With optB88-vdW, we obtain for In$_2$CuSrGe [I4mm] a D(E) averaged from about 0.2 eV below to about 0.2 eV above E$_F$ of 0.252 states/eV per atom.
Calculations on KAsTe$_2$ [R3m] with LDA yield an effective mass of electrons of 0.12 m_0.
With PET-OMAD-S (machine-learned potential), we obtain for Sr$_2$Br$_3$Cl [P$\bar{4}$m2] a bulk modulus B$_0$ of 32 GPa.
With HISS, we obtain for Al$_3$GaAs$_2$PSb [Pm] a bulk modulus B$_0$ of 76 GPa.
With PBEsol, we obtain for InB$_4$NAs$_4$ [R3m] a frequency of the lowest Γ-point optical mode (negative values denote imaginary frequencies) of 63.64 cm^-1.
With PET-OMat-S (machine-learned potential), we obtain for CuAg$_2$W [P4/mmm] a C44 of 62.24 GPa, a Poisson's ratio from the Hill-averaged bulk and shear moduli of 0.375, a polycrystalline longitudinal sound velocity of 3.979 km/s, an isotropic aggregate V$_S$ of 1.780 km/s and a θ$_D$ from elastic constants of 239.2 K.
Calculations on CdMg3O4 [Cmmm] with PBEsol yield a V/N of 10.4 Å^3/atom.
With OFR2, we obtain for LiCuSc2Se4 [I-42m] a formation energy from the elements of -1.26 eV per atom.
Calculations on Sn$_2$Cu$_2$Mg [C2/m] with PBEsol yield a crystal density of 6.525 g/cm3, a mean nearest-neighbour (NN) spacing of 2.582 Å, a unit-cell edge length a of 9.702 Å, a b-axis lattice constant of 4.180 Å, a cell parameter along the c axis of 4.941 Å and a conventional unit cell angle β of 99.10 °.
Calculations on YAcNa$_2$TeS$_3$ [Pm] with HSE06 yield an effective mass of electrons of 0.55 m_0.
Calculations on AgAl$_3$Ba$_2$ [R$\bar{3}$m] with SevenNet-l3i5 (machine-learned potential) yield a formation energy from the elements of -0.22 eV per atom.
Calculations on WRuIr2 [Amm2] with TM yield a D(E) averaged from about 0.2 eV below to about 0.2 eV above E$_F$ of 0.411 states/eV per atom.
Calculations on Ag$_4$Pt$_5$ [I4/mmm] with LDA (remark: doubtful: it includes the strain energy of another functional's geometry) yield a formation energy from the elements of 0.05 eV per atom.
With Stillinger-Weber (force field), we obtain for Zn$_4$Hg$_2$S$_5$Se [R3m] (ε$_{biax}$ = +1% in the (0001) plane) an E$_{strain}$ of 1.762 meV per atom and an average in-plane normal stress (+ tensile, − compressive) of 1.297 GPa.
Calculations on Ba3FeBi2O9 [P-3m1] with r²SCAN yield a D(E) averaged from about 0.4 eV below to about 0.4 eV above E$_F$ of 0.083 states/eV per atom, an electron spin polarization in an energy window around E$_F$ of -22.34 % and a highest spin magnetic moment among all atomic sites of 3.872 Bohr magnetons.
Calculations on Re$_2$SSe$_3$ [P$\bar{3}$m1] with vdW-DF-cx yield a formation energy from the elements of -0.15 eV per atom.